Simulation summary

| Formula | Case | Method | Remark | Result |
|---|---|---|---|---|
| seventh transition state in the aqueous cleavage of the Si-N bond of Si(NH2)2(OH)-NHSiH3 (a cluster model of silicon nitride) by acetic acid | 3 further explicit waters, etchant at 1 mol/L, associative path; at this point: Si-N breaks | B3LYP-D4/C-PCM | - | Si(central)–N(leaving) bond length 2.494 angstrom; imaginary frequency (absolute value) 104 cm^-1 |
| first intermediate in the HF-assisted hydrolysis of the Si-N bond of the silicon nitride cluster model Si(NH₂)₃-N(SiH₃)₂ in aqueous solution | 3 further explicit waters, etchant at 1 mol/L, associative path; at this point: adduct | B3LYP-D4/C-PCM | - | Si(central)–N(leaving) bond length 1.770 angstrom; new-bond length d(Si–O) 1.845 angstrom; ∠(new ligand–central atom–leaving group) 93 ° |
| intermediate 2 of the Si(NHSiH₃)F₂-NHSiH₃ + HF reaction (Si–N cleavage, aqueous, silicon nitride cluster model) | 3 further explicit waters, etchant at 1 mol/L, associative path; at this point: adduct | B3LYP-D4/C-PCM | - | Si(central)–N(leaving) bond length 1.959 angstrom |
| second intermediate in the aqueous cleavage of the Si-N bond of SiH2(NH2)-NHSiH3 (a cluster model of hydrogen-rich nitride or polysilazane) by acid hydrolysis with H3O⁺ | 3 further explicit waters, etchant at 1 mol/L, associative path; at this point: adduct | B3LYP-D4/C-PCM | - | Si(central)–N(leaving) bond length 1.755 angstrom; new-bond length d(Si–O) 1.800 angstrom; ∠(new ligand–central atom–leaving group) 90 ° |
| third saddle point on the path by which HF cleaves the Si–N bond of the silicon nitride model compound SiF₃-NHSi(OH)₃ in water | 3 further explicit waters, etchant at 1 mol/L, associative path; at this point: Si-O forms | B3LYP-D4/C-PCM | - | Si(central)–N(leaving) bond length 1.951 angstrom; imaginary frequency (absolute value) 72 cm^-1; Si···O distance for the bond being formed 2.930 angstrom; angle between the incoming and leaving groups at the reaction center 95 ° |
| first transition state in the aqueous cleavage of the Si-N bond of Si(NH2)2F-NHSiH3 (a cluster model of silicon nitride) by F⁻ | 3 further explicit waters, etchant at 1 mol/L, associative path; at this point: Si-O forms and H transfer | B3LYP-D4/C-PCM | - | Si(central)–N(leaving) bond length 1.740 angstrom; imaginary frequency (absolute value) 102 cm^-1; Si···O distance for the bond being formed 2.161 angstrom; angle between the incoming and leaving groups at the reaction center 87 ° |
| gaseous Si(NH2)(OMe)⁻ | doublet, anion of: amido(methoxo)silicon | ωB97X-D3(BJ) | more diffuse functions might bind the anion more; the ion is at best metastable | Si–N interatomic distance 1.812 angstrom; Si–O interatomic distance 1.758 angstrom; θ_N-Si-O 98 ° |
| second intermediate in the aqueous cleavage of the Si-N bond of SiCl(OH)2-NHSiH3 (a cluster model of nitride with leftover Cl) by HF | 3 further explicit waters, etchant at 1 mol/L, associative path; at this point: adduct | B3LYP-D4/C-PCM | - | Si(central)–N(leaving) bond length 1.956 angstrom; new-bond length d(Si–F) 1.630 angstrom; ∠(new ligand–central atom–leaving group) 88 ° |
| first intermediate in the aqueous cleavage of the Si-N bond of SiF3-N(SiH3)2 (a cluster model of silicon nitride) by H3PO4 with H3O⁺ | 3 further explicit waters, etchant at 1 mol/L, its parts already together, associative path; at this point: adduct | B3LYP-D4/C-PCM | - | Si(central)–N(leaving) bond length 1.722 angstrom; new-bond length d(Si–O) 1.820 angstrom; ∠(new ligand–central atom–leaving group) 91 ° |
| third transition state in the aqueous cleavage of the Si-N bond of Si(OH)3-N(SiH3)2 (a cluster model of silicon nitride) by F⁻ | 3 further explicit waters, etchant at 1 mol/L, associative path; at this point: Si-N breaks and H transfer | B3LYP-D4/C-PCM | - | Si(central)–N(leaving) bond length 2.307 angstrom; imaginary frequency (absolute value) 157 cm^-1 |
| product complex of the gas-phase reaction Si(CH3)2(N(CH3)2)2 + Si(OCH3)(OSiH3)3 → Si(CH3)2(OCH3)(N(CH3)2) + Si(OSiH3)3(N(CH3)2) | singlet; second reactant: a molecular model of a methoxy group; surface modeled: silica | ωB97X-D3(BJ) | - | d(Si–N) for the bond formed by the reaction 1.69 angstrom; Mayer bond order of the Si–N bond formed in the reaction 1.18 |
| first intermediate in the aqueous cleavage of the Si-N bond of SiF3-NHSiH3 (a cluster model of silicon nitride) by F⁻ | 1 further explicit water, etchant at 1 mol/L, associative path; at this point: adduct | B3LYP-D4/C-PCM | - | Si(central)–N(leaving) bond length 1.715 angstrom |
| reactant complex of the gas-phase ligand exchange Cu(iPr-amd) + SiH3N(CH3)2 → Cu(N(CH3)2) + SiH3N(C(CH3)(NCH(CH3)2))(CH(CH3)2) | singlet; iPr-amd: N,N'-diisopropylacetamidinate | ωB97X-D3(BJ) | - | d(Si–N) for the bond formed by the reaction 4.07 angstrom; Mayer bond order of the Si–N bond formed in the reaction 0.00 |
| second transition state in the aqueous cleavage of the Si-N bond of Si(OH)3-NHSi(OH)3 (a cluster model of silicon nitride) by HF with H3O⁺ | 3 further explicit waters, etchant at 1 mol/L, its parts already together, associative path; at this point: Si-N breaks | B3LYP-D4/C-PCM | - | Si(central)–N(leaving) bond length 2.392 angstrom; imaginary frequency (absolute value) 154 cm^-1 |
| third transition state in the aqueous cleavage of the Si-N bond of Si(NH2)3-NH2 (a cluster model of silicon nitride) by water (helped by ethylenediamine) | 3 further explicit waters, etchant at 1 mol/L, associative path; at this point: Si-N breaks | B3LYP-D4/C-PCM | - | Si(central)–N(leaving) bond length 2.471 angstrom; imaginary frequency (absolute value) 158 cm^-1 |
| first intermediate in the NH₃-assisted hydrolysis of the Si-N bond of the silicon nitride cluster model Si(OH)₃-NH₂ in aqueous solution | 3 further explicit waters, etchant at 1 mol/L, associative path; at this point: adduct | B3LYP-D4/C-PCM | - | Si(central)–N(leaving) bond length 2.035 angstrom |